{"formula": "NiSi2", "sg": "Fm-3m", "xc": "DFT-r2SCAN", "real part of the relative permittivity at 633 nm": 13, "imaginary permittivity ε″ at 633 nm": 11}
{"formula": "BiIn4SnSe8", "sg": "R3m", "xc": "r2SCAN+rVV10", "real part of the relative permittivity at 633 nm": 8.5, "imaginary permittivity ε″ at 633 nm": 2.7}
{"formula": "ZnGa5Al6", "sg": "C2/m", "xc": "DFT-r2SCAN", "real part of the relative permittivity at 633 nm": -62, "imaginary permittivity ε″ at 633 nm": 21}
{"formula": "YbRu3B2", "sg": "P6/mmm", "xc": "DFT-r2SCAN", "real part of the relative permittivity at 633 nm": -1.3, "imaginary permittivity ε″ at 633 nm": 13}
{"formula": "CrIrAl2", "sg": "Fm-3m", "xc": "DFT-r2SCAN", "real part of the relative permittivity at 633 nm": 5.0, "imaginary permittivity ε″ at 633 nm": 12}
{"formula": "VRh6Sn", "sg": "P4/mmm", "xc": "DFT-r2SCAN", "real part of the relative permittivity at 633 nm": -17, "imaginary permittivity ε″ at 633 nm": 54}
{"formula": "BaCaZn2", "sg": "Amm2", "xc": "DFT-r2SCAN", "real part of the relative permittivity at 633 nm": -6.2, "imaginary permittivity ε″ at 633 nm": 8.9}
{"formula": "Sr2GaAl7", "sg": "P-4m2", "xc": "DFT-r2SCAN", "real part of the relative permittivity at 633 nm": 5.5, "imaginary permittivity ε″ at 633 nm": 33}
{"formula": "Ba6Mg5In", "sg": "Immm", "xc": "DFT-r2SCAN", "real part of the relative permittivity at 633 nm": -3.4, "imaginary permittivity ε″ at 633 nm": 15}
{"formula": "Ca2Ni2Rh", "sg": "Immm", "xc": "DFT-r2SCAN", "real part of the relative permittivity at 633 nm": 1.3, "imaginary permittivity ε″ at 633 nm": 20}
{"formula": "La4Pd10In21", "sg": "C2/m", "xc": "DFT-r2SCAN", "real part of the relative permittivity at 633 nm": -6.5, "imaginary permittivity ε″ at 633 nm": 23}
{"formula": "Pd12GeBi3", "sg": "P4/mmm", "xc": "DFT-r2SCAN", "real part of the relative permittivity at 633 nm": -5.8, "imaginary permittivity ε″ at 633 nm": 39}